When the recoil ejection of Br from the surface of amorphous InGaZnO4 slab, bare before 1.7 HBr per nm² were added (individual trajectory of bromine recoiling perpendicularly outward from 0.52 Å below the slab's highest atom, initial kinetic energy 4.917 eV, 1 Br–Ga bond to the surface, 0 K, 1.16 nm² cell) is calculated with r²SCAN molecular dynamics (remark: a learned potential made the glass), the magnetic moment within the Br's atomic spheres (at 16.3 fs) is 0.00 μB, the magnetic moment within the Br's atomic spheres (at 32.8 fs) is 0.00 μB, the magnetic moment within the Br's atomic spheres (at 52.3 fs) is 0.00 μB, the magnetic moment within the Br's atomic spheres (at 76.3 fs) is 0.00 μB, the magnetic moment within the Br's atomic spheres (at 104.8 fs) is 0.34 μB and the magnetic moment within the Br's atomic spheres (at 139.3 fs) is 0.41 μB.